DFT results

| formula | symmetry | case | theory | DOS near EF (about ±0.2 eV) [states/eV per atom] |
|---|---|---|---|---|
| ScB3N4 | #44 | at 3 GPa | r²SCAN+SOC | 0.075 |